Simulation summary

1. Mg₂CdTe₃ (33-1) (space group Cc, monoclinic): DFT (r2SCAN) γ_surf 0.35 J/m^2
2. ZnGa₂SiAs₄ (102) (space group I-42m, tetragonal): DFT (r2SCAN) γ_surf 0.76 J/m^2
3. TiVGeC (10-11) (space group P6₃mc, hexagonal): DFT (r2SCAN) γ_surf 2.00 J/m^2
4. BaPtAs2 (space group Cmcm), (061) surface: r2SCAN+rVV10 γ_surf 0.82 J/m^2
5. Zr3ZnS (space group Cmcm), (130) surface: DFT (r2SCAN) γ_surf 1.29 J/m^2
6. Bi₁₄O₁₆(SO₂)(SO₄)₄ (40-1) (space group C2, monoclinic): r2SCAN+rVV10 (remark: may be polar) γ_surf 0.66 J/m^2
7. TiVO₃ (01-15) (space group R-3, rhombohedral): DFT (r2SCAN) γ_surf 1.53 J/m^2
8. KAg₉Zn₂ (211) (space group I4₁/amd, tetragonal): DFT (r2SCAN) γ_surf 0.80 J/m^2
9. Cu2CdGeTe2S2 (space group C2), (100) surface: DFT (r2SCAN) (remark: may be polar) γ_surf 0.77 J/m^2
10. CdAlSbTe (11-20) (space group R3m, rhombohedral): DFT (r2SCAN) γ_surf 0.41 J/m^2
11. Fe₂MnAl (110) (space group I4/mmm, tetragonal): DFT (r2SCAN) γ_surf 2.10 J/m^2
12. Cu₂SnSe₂S (100) (space group Cmc2₁, orthorhombic): DFT (r2SCAN) γ_surf 0.21 J/m^2